K4AgAuSb2 in C2/m / DFT (PBE) / cell parameter a 8.174 angstrom / cell length b 10.61 angstrom / lattice constant c 6.459 angstrom / crystal density 4.178 g/cm³ / average nearest-neighbor distance 3.146 angstrom / average bond length from Sb to its 2 closest atoms 2.705 angstrom
CaZn2AsSb in P3m1 / DFT (r2SCAN) / D(E) averaged from about 0.2 eV below to about 0.2 eV above EF 0.012 states/eV per atom